* gaseous Mo(CH3)3Cl: ωB97M-V//ωB97X-D3(BJ) multiplicity of the most stable spin state 3
* gaseous MnCp(CO)(N2)⁻, anion of: carbonyl(cyclopentadienyl)(dinitrogen)manganese: ωB97M-V//ωB97X-D3(BJ) (remark: spin-contaminated) ground state multiplicity M 2